Calculated properties

compound; symmetry; theory; remark; formation energy referenced to the P21/m phases of Ca2ZnNSb and Ba2ZnNSb [meV atom⁻¹]
monoclinic ordered Ba1.5Ca0.5ZnNSb; Pm, #6; optB88-vdW; doubtful: it includes the strain energy of another functional's geometry; 16.97